Calculations on an intermediate of the gas-phase protolysis Ir(hfac)(CO)2 + N2H4 → Ir(NH2NH)(CO)2 + Hhfac (singlet, whose only reacting bonds are the old H-N and the new Ir-N; Hhfac: hexafluoroacetylacetone (enol), hfac: hexafluoroacetylacetonate) with ωB97X-D3(BJ) yield a separation of the hydrogen and oxygen atoms between which the reaction forms a bond of 1.54 angstrom and a Mayer bond order of the H–O bond formed in the reaction of 0.21.
With ωB97X-D3(BJ), we obtain for the pre-reactive complex of CH₃CH(CH₃)OH and Cu(acac)2 on the gas-phase protolysis path eliminating acacH to give Cu(CH₃CH(CH₃)O)(acac) (doublet; Hacac: acetylacetone (enol), acac: acetylacetonate) a separation of the hydrogen and oxygen atoms between which the reaction forms a bond of 2.66 angstrom and a Mayer bond order of the H–O bond formed in the reaction of 0.00.
With ωB97X-D3(BJ), we obtain for the reactant complex of the gas-phase protolysis MoO2(acac)2 + HCl → MoO2(acac)Cl + Hacac (singlet; Hacac: acetylacetone (enol), acac: acetylacetonate) a separation of the hydrogen and oxygen atoms between which the reaction forms a bond of 2.84 angstrom and a Mayer bond order of the H–O bond formed in the reaction of 0.00.